Computed values

formula	space group	system	functional	E_vac − EF [eV]
In₅P₃As₂	#166	(11-20) facet, film thickness 3.9 Å	r²SCAN	4.66
Ca₅ZnIn₄ intermetallic	-	(110) thin film, ca. 8 Å thick	r²SCAN	3.46
yttrium hafnium nitride Y₂HfN₃	#164	(11-20) facet, film thickness 10.0 Å	r2SCAN+SOC	2.89
Zr8N3O2	C2/m	(110) surface, 16.5 Å film	HSE	2.97